Computed values

monoclinic LiSbS in P2₁/m by HSE06 hybrid DFT -> computed band gap E_g 0.00 eV
CaY2Sb2 in P4/mbm by r²SCAN+rVV10 -> Ca 3d contribution to N(E_F) in states per eV per Ca atom 0.22, Y 4d contribution to N(E_F) in states per eV per Y atom 0.38, Sb 5s contribution to N(E_F) in states per eV per Sb atom 0.002, Sb 5p contribution to N(E_F) in states per eV per Sb atom 0.037
Ca4Rh7P6 in Im-3m by r2SCAN meta-GGA -> interband imaginary permittivity ε″ at 3 eV 13, interband imaginary permittivity ε″ at 5 eV 6.6
monoclinic La₄Mg₃Co₂ in P2/m by r2SCAN meta-GGA -> ρλ along the worst axis 42.3 ×10⁻¹⁶ Ω m²